Formula & Space group & System & Theory & Remark & Result \\
\hline
Ti6Nb3FeCo2 & Cmmm & - & AM05 & doubtful: it includes the strain energy of another functional's geometry & ΔEf -0.18 eV atom⁻¹ \\
Au-Ag compound AuAg2 & Immm & (100) slab, d_slab = 5.7 Å & r2SCAN meta-GGA & - & average nearest-neighbor distance ⟨dNN⟩ 2.806 Å; extent of the slab's atomic coordinates along the surface normal 4.171 Å; separation of the closest pair of atoms 2.804 Å \\
Zr-Fe-Co compound ZrFeCo4 & F-43m & zinc substitutional on iron (Zn_Fe), site fraction 1/4 & r2SCAN+rVV10 & - & D(E) averaged from about 0.4 eV below to about 0.4 eV above EF 0.907 states/eV per atom; spin polarisation near the Fermi level -55.56 %; net spin magnetization integrated over the cell 31.36 Bohr magnetons; largest local spin magnetic moment μ_spin 3.102 Bohr magnetons \\
Heusler ScPd2Pb(110) surface & - & d_slab = 9.3 Å & HSE06 hybrid DFT & doubtful: it includes the strain energy of another functional's geometry & specific surface energy 1.07 J m-2 \\
La2Pt3NiIn2 & P3m1 & - & PET-OMat-S (machine-learned potential) & - & ΔEf -0.79 eV atom⁻¹ \\
TaCrAlC (tantalum chromium aluminum carbide) & P-6m2 & - & r2SCAN+rVV10 & - & average volume per atom 13.0 Å^3/atom \\
Mo2S3Se & Pmc21 & neutral S vacancy (site 2 of 3), 24-atom cell & r2SCAN+D3(BJ) & - & mean outward NN displacement Δr around the defect -0.024 Å; largest host-atom relaxation distance 0.039 Å \\
Ba2AgSi & R3m & - & HSE06 hybrid DFT & - & D(E) averaged from about 0.2 eV below to about 0.2 eV above EF 0.437 states/eV per atom; average vF 3.545 10⁵ m/s \\
BaSrAgB2S6 & Cm & - & r2SCAN+D3(BJ) & - & ΔEf -1.23 eV atom⁻¹ \\
TaW3S2Se6 & P-6m2 & neutral S interstitial, 48-atom cell & rVV10 & - & D(E) averaged from about 0.4 eV below to about 0.4 eV above EF 0.199 states/eV per atom \\
Au5Cu4Ga2 & C2/m & - & r2SCAN meta-GGA & - & average volume per atom 15.0 Å^3/atom \\
In3GaPSb3(010) surface & Cm & d_slab = 11.1 Å & GAM & - & conduction band minimum below the vacuum level 3.87 eV \\
Ca3Pd2Ga3Ge (calcium palladium gallium germanide) & P-62m & (10-10) slab, d_slab = 6.3 Å & r2SCAN meta-GGA & - & WF 2.72 eV \\
InPd4BiSb2 (indium palladium bismuth antimonide) & Imm2 & - & DFT (PBEsol) & - & incompressibility 116 GPa \\
Ba6PN2(010) surface & C2/m & d_slab = 8.2 Å & DFT (PBEsol) & - & specific surface energy 0.26 J m-2 \\
Ti-Pt-Zn compound Ti4Pt5Zn & P4/mmm & - & vdW-DF2 & - & calculated electronic band gap 0.00 eV \\
Mo-Fe-Ir compound MoFeIr6 & P4/mmm & - & r2SCAN meta-GGA & not the ground state & D(E) averaged from about 0.4 eV below to about 0.4 eV above EF 0.688 states/eV per atom; spin polarisation near the Fermi level 14.75 %; largest local spin magnetic moment μ_spin 3.390 Bohr magnetons \\
Zr-V-Ga compound Zr6VGa2 & P-62m & (10-10) slab, d_slab = 6.5 Å & HSE06 hybrid DFT & doubtful: it includes the strain energy of another functional's geometry & specific surface energy 1.87 J m-2 \\
Ca2Pt3AuGe4 (calcium platinum gold germanide) & C222 & indium substitutional on germanium (In_Ge) (site 1 of 3), site fraction 1/12 & r2SCAN meta-GGA & - & D(E) averaged from about 0.4 eV below to about 0.4 eV above EF 0.404 states/eV per atom \\
MgCd2HgTe4 (magnesium cadmium mercury telluride) & Amm2 & indium substitutional on cadmium (In_Cd), site fraction 1/8 & r2SCAN meta-GGA & - & substitution energy E_sub 0.96 eV \\
LiGaPb2O6 (lithium gallium lead oxide) & P-31m & (10-10) slab, d_slab = 9.3 Å & HSEsol & - & E_vac − E_VBM 7.48 eV \\
MnAl3 & - & (100) film, about 9 Å thick, with Ga for the outermost Al & HISS & - & D(E) averaged from about 0.2 eV below to about 0.2 eV above EF 0.271 states/eV per atom; spin polarisation near the Fermi level 13.41 %; largest local spin magnetic moment μ_spin 3.989 Bohr magnetons \\
Ti-Mo-Pt-Al compound Ti3Mo3PtAl & R3 & cadmium substitutional on aluminum (Cd_Al), site fraction 1/4 & r2SCAN meta-GGA & - & substitution energy E_sub 1.60 eV \\
Ba-Y-In compound BaYIn2 & P4/mmm & strontium substitutional on barium (Sr_Ba), site fraction 1/8 & r2SCAN meta-GGA & - & D(E) averaged from about 0.4 eV below to about 0.4 eV above EF 0.601 states/eV per atom \\
tetragonal SiS2 & I-42d & copper substitutional on silicon (Cu_Si), site fraction 1/8 & PBEsol+DMFT & - & long-time d-shell moment in the paramagnet (maximum over sites) 0.019 Bohr magnetons; maximum instantaneous local moment of a d shell 0.385 Bohr magnetons \\
Ta-Ag-Al compound Ta2AgAl3 & P63/mmc & (10-10) slab, d_slab = 9.0 Å & r2SCAN meta-GGA & - & average nearest-neighbor distance ⟨dNN⟩ 2.611 Å; extent of the slab's atomic coordinates along the surface normal 8.067 Å; separation of the closest pair of atoms 2.379 Å \\
Co-Pt-Al compound Co3Pt2Al & - & (110) thin film, thickness ≈ 8 Å, indexed as {110} in the underlying tetragonal cell, Cu substituted for the outermost Al & DFT (PBEsol) & - & average nearest-neighbor distance ⟨dNN⟩ 2.474 Å; thickness excluding van der Waals radii 5.843 Å; nearest-neighbor distance between a substituted site and the rest of the film 2.454 Å \\
Sr-Ca-Au compound SrCa3Au4 & P4/mmm & - & vdW-DF2 & - & D(E) averaged from about 0.4 eV below to about 0.4 eV above EF 0.634 states/eV per atom \\
Ti-Ag-Zn-In compound TiAgZnIn & P4mm & - & PET-MAD-S 1.6 (machine-learned potential) & - & ΔEf -0.13 eV atom⁻¹ \\
Mg-Zr-Au compound MgZr2Au3 & P4/mmm & - & vdW-DF3-opt2 & - & D(E) averaged from about 0.2 eV below to about 0.2 eV above EF 0.770 states/eV per atom \\
Ag5Au3O8 & P-1 & - & MACE-MPA-0 (machine-learned potential) & - & polycrystalline transverse sound velocity 1.478 km/s; Debye temperature from elastic wave velocities 196.8 K \\
A15 Mo3Sn & Pm-3n & aluminum substitutional on tin (Al_Sn), site fraction 1/8 & r2SCAN+rVV10+SOC & doubtful: it includes the strain energy of another functional's geometry & substitution energy E_sub -1.17 eV \\